Calculated properties

Compound	System	Method	Remark	Result
(221)[11̄0] Σ9 symmetric tilt grain boundary in fcc Cu	tension ⊥ GB, T = 0 K, fixed lateral cell, 80-site bicrystal, min. width 5.1 Å, GB–GB distance 12 Å, E_cut 450 eV, ε vs. clean bicrystal length, tension > 0	DFT (PBEsol)	-	normal stress σn (ε = 13.5%) 12.8 GPa; normal stress σn (ε = 15%) 13.8 GPa; normal stress σn (ε = 18%) 12.2 GPa
hcp Ru, (112̄1)[11̄00] symmetric tilt GB	tension ⊥ GB, T = 0 K, fixed lateral cell, 40-site bicrystal, min. width 4.7 Å, GB–GB distance 13 Å, E_cut 450 eV, ε vs. clean bicrystal length, tension > 0	RPBE	not fully relaxed	normal stress σn (ε = 13.5%) 20.3 GPa; normal stress σn (ε = 15%) 21.4 GPa